First-principles data

We ran DFT-PBE on Mg2SiGeO6 (Cm) and found that its energy of mixing from MgGeO3 and MgSiO3 in the C2/m structure is 11.99 meV/atom.